DFT-HSE06 predicts that Ca on Si's site in 3C-SiC in F-43m (charge -1, 1 unpaired electron) (remark: from a small supercell, whose images affect the defect strongly) has a minimum calcium–carbon separation r<sub>min</sub> of 2.20 angstrom, a spring constant for stretching between calcium and the closest carbon atom of 8.9 eV/Å², a d(Ca–C) for the 2nd–4th nearest C atoms of 2.21 angstrom and a k<sub>stretch</sub>(Ca–C) for the 2nd–4th closest C atoms to Ca of 9.9 eV/Å².